{"formula": "TiSiC2", "sg": "R3m, rhombohedral", "case": "lattice parameters set to HfSiC2 values", "xc": "TPSS", "calculated minimum direct band gap [eV]": 1.326}
{"formula": "Ca2PbF6", "sg": "P-3m1", "case": "+1% biaxial strain in the (11-20) plane", "xc": "HSE06@PBE", "calculated minimum direct band gap [eV]": 6.299}